Calculated properties

At the PBE level, nitrogen incorporated on the oxygen sublattice (NO) in tetragonal hafnium oxide (doped with 6.25% nitrogen and biaxially strained by +1% in the (001) plane) shows a unit cell dimension a of 3.639 angstrom, a unit-cell parameter c of 5.181 angstrom, an average of the 2 shortest interatomic distances from the doping site of 2.090 angstrom and a volumetric strain based on volume per atom of -0.395 %. At the LDA level, ZnSn$_{3}$O$_{4}$ [I4mm] shows an electron effective mass of 0.34 m₀. At the HSE06 level, sulfur incorporated on the antimony sublattice (SSb) (next to 4 Al) in InAl$_{2}$Sb$_{2}$As [P3m1] (substitution level 1/8) (remark: doubtful) shows a net spin magnetisation per cell of 0.000 μ_B and a maximum site-projected spin moment of 0.000 μ_B. At the PBE level, the (001) surface of KNaTe [Pnma] (14.1 Å film) shows a calculated bandgap energy of 1.80 eV. According to SevenNet-l3i5 (machine-learned potential), Sr$_{2}$AgO$_{4}$ [I4/mmm] has a heat of formation of -1.56 eV atom⁻¹. According to PBEsol, the LiMgPdHg (110) surface [F$\bar{4}$3m] (6.9-Å-thick slab) has a workfunction of 3.98 eV. According to LDA, 2H-vanadium ditelluride has a N(E$_{F}$) of 0.497 states/eV per atom, a spin polarisation near the Fermi level of -37.38 % and a maximum site-projected spin moment of 0.755 μ_B. At the r2SCAN level, the ordered CdS$_{0.6}$Se$_{0.2}$Te$_{0.2}$ (11$\bar{2}$0) surface [R3m] (8.5-Å-thick slab) (remark: doubtful: it includes the strain energy of another functional's geometry) shows a surface energy per unit area of 0.33 J m⁻². At the PBE level, manganese incorporated on the cobalt sublattice (MnCo) in NbCo$_{2}$ [I4$_{1}$/amd] (doped with 6.25% manganese and biaxially strained by -1% in the (001) plane) shows a unit cell dimension a of 4.703 angstrom, a unit-cell parameter c of 6.813 angstrom, an average of the 6 shortest interatomic distances from the doping site of 2.356 angstrom and a volumetric strain based on volume per atom of 0.368 %. According to PBE, ordered Al$_{1.5}$Ga$_{0.5}$O$_{3}$ [R$\bar{3}$] (remark: doubtful: it includes the strain energy of another functional's geometry) has a heat of formation of -2.68 eV atom⁻¹. According to GLLB-SC, MgHgS2 [R3m] has a hole conductivity effective mass (directional harmonic mean) of 0.406 m₀. At the PBEsol level, the TiNiGe$_{2}$ (100) surface [Pmn2$_{1}$] (9.7-Å-thick slab) shows a surface energy per unit area of 1.29 J m⁻². At the PBE level, the ordered In$_{0.8}$Al$_{0.2}$P$_{0.4}$As$_{0.6}$ (100) surface [C2] (9.4-Å-thick slab) shows an E$_{vac}$ − E$_{CBM}$ of 3.31 eV. At the PET-OMat-S (machine-learned potential) level, the (100) surface of TaNbP2 [Imm2] (5.0 Å film) shows a surface energy per unit area of 2.57 J m⁻². At the PBEsol level, ZrTi$_{5}$O$_{6}$ [P$\bar{6}$] (remark: doubtful: it includes the strain energy of another functional's geometry) shows a heat of formation of -2.86 eV atom⁻¹. At the PBEsol level, CdGeN2 [P3m1] shows a heat of formation of 0.22 eV atom⁻¹. At the PBEsol level, CdHgPI [Pmm2] shows a unit cell dimension a of 4.424 angstrom, a unit-cell edge length b of 4.467 angstrom and a unit-cell parameter c of 6.364 angstrom. According to LDA, MnNiZn$_{2}$ [P4/mmm] has a magnetic moment of 0.61 Bohr magnetons per atom. At the PBEsol level, a neutral sulfur vacancy (VS) in ordered W$_{0.5}$Mo$_{0.5}$S$_{0.5}$Te$_{1.5}$ [P3m1] (24-atom supercell, +2.4% in-plane biaxial strain, (0001)-oriented in the ordered crystal's frame, pure-element reservoirs) (remark: doubtful: it includes the strain energy of another functional's geometry) shows a formation enthalpy of 3.67 eV. At the PBEsol level, Si$_{2}$CGe [P3m1] shows a unit cell dimension a of 3.447 angstrom, a unit-cell parameter c of 11.80 angstrom, a ρ$_{calc}$ of 3.853 g/cm3, a ⟨d$_{NN}$⟩ of 2.061 angstrom and a minimum interatomic distance of 1.894 angstrom. According to LDA, a sheet of InTe [P-6m2] (3 layers) has an E$_{vac}$ − E$_{VBM}$ of 4.98 eV. At the PBEsol level, TiW2 [Fmmm] shows a calculated bandgap energy of 0.00 eV. At the r2SCAN level, ordered W$_{0.6}$Mo$_{0.4}$Si$_{2}$ [Fmmm] shows a volume of 13.4 Å³/atom. According to PBE, a (001) film of MnSe2 (about 9 Å thick, with Te for the outermost Se) has a workfunction of 4.41 eV.